Computed values

Compound  Symmetry  Case  Method  Remark  Result
clean Ru(0001)  -  (cyclopentadienyl)tris(dimethylamido)hafnium adsorbed on a full inhibitor layer of methanesulfonic acid (bound by MeSO3H → CH3SO3* + ½ H2; 5.7 per nm²), 1.57 nm² surface unit cell, gas-phase pressure of 10 Pa  transition-state theory on rev-vdW-DF2//r2SCAN+rVV10  not checked against measurements; with estimated vibrations  log10 of the equilibrium fractional coverage by the intact molecule, ignoring reactions (250 °C) -10.0
BF3* → BF2* + F* on Rh(111)  -  -  harmonic transition-state theory on optB88-vdW//rev-vdW-DF2  the same calculation in rev-vdW-DF2 missed its lab check on barriers  log10 of the forward rate constant in s⁻¹ (200 °C) 0.7; log10 of the forward rate constant in s⁻¹ (300 °C) 2.6; log10 of the forward rate constant in s⁻¹ (400 °C) 3.9; log10 of the backward rate constant in s⁻¹ (300 °C, per site at unit coverages) 11.2; log10 of the reaction probability per collision from the gas (300 °C) -9.7
α-Si3N4  P31c  interstitial Zn  HSE06  a lower state may be missing; a further charge may be stable; this method missed its lab check  highest stable charge 2 e
oxygen interstitial defect in a-In-Zn-O, In/Zn = 1/2  -  at a site where it rests at charge 0 as a peroxide ion, with O bonded to Zn at 2.00 Å, Zn at 2.07 Å, In at 2.24 Å, and O bonded to In at 2.19 Å, In at 2.51 Å  HSE06  a learned potential made the glass; not checked against measurements, and a related check on crystals missed; the RPA puts such levels lower in energy; one site in one model  transition level below conduction band (0/-2) 0.75 eV
hydrogen interstitial defect in a-Ga-Zn-O, Ga/Zn = 1/1  -  model 3 (162 atoms/cell)  r2SCAN  a learned potential made the glass; the activation energy is too high, to judge by measurements  long-range migration barrier from the deepest site (charge +1) 1.34 eV
AlB2-type zirconium diboride  -  r2SCAN-relaxed structure  PBEsol + Boltzmann transport with a constant mean free path  the same calculation in r2SCAN missed its lab check  ordinary weak-field Hall coefficient at 295 K (negative if electron-like) (field along a) -20.0 ×10⁻¹⁰ m³/C; ordinary weak-field Hall coefficient at 295 K (negative if electron-like) (field along c) -12.9 ×10⁻¹⁰ m³/C; ordinary weak-field Hall coefficient at 295 K (negative if electron-like) (averaged over directions) -17.6 ×10⁻¹⁰ m³/C
dissociative (e, 2e) ionisation of an isolated Mo(allyl) molecule into a singly charged molybdenum cation and neutral allyl  -  -  PBE0-D3(BJ)//ωB97X-D3(BJ)  not checked against measurements  thermochemical threshold energy at 0 K 8.91 eV
SeMoS/SMoSe bilayer of Janus MoSSe in the AbA BcB configuration  -  bottom-up stacking notation, uppercase anions, clamped-ion calculation in an external out-of-plane field D/ε0 (up is positive), top-minus-bottom vacuum potential difference with the external ramp removed  r2SCAN+rVV10  not checked against measurements  electrostatic potential step at 2 V/nm 2074.1 mV
nickel monosilicide  Pnma  substitutional ruthenium impurity at the silicon site  LAK + defect scattering theory  not checked against measurements  residual resistivity in the dilute limit (averaged over directions) 26.2 μΩ cm per at.%
interstitial Mo in amorphous Ta2N  -  relaxed from the largest voids, site-averaged  RPBE on r2SCAN geometries  the same calculation in r2SCAN missed its lab check; a learned potential made the glass; other atoms move most in some hops; some hops don't start from their lowest state; single hops understate the barrier to diffusion  barrier of the easiest single hop 1.39 eV; solution energy at the easiest hop's saddle (against bulk Mo) 2.01 eV
an O vacancy with added N near the interface of amorphous Al2O3 on amorphous InGaZnO4  -  5.1 Å into the amorphous Al2O3 from interface 2  HSE06  one site in one model  net spin moment (charge state +4) 1 μB; length of the N atom's shortest bond, to O (charge state +4) 1.287 Å; intrinsic atomic orbital (IAO) charge of the N atom (charge state +4) 0.14 e; largest Hirshfeld spin of one atom, on N (charge state +4) 0.55 μB
gaseous RuH  -  name: ruthenium monohydride  r2SCAN-D4//ωB97X-D3(BJ)  not checked against measurements  vertical electron affinity 0.70 eV; adiabatic electron affinity 0.71 eV; anion vertical detachment energy 0.70 eV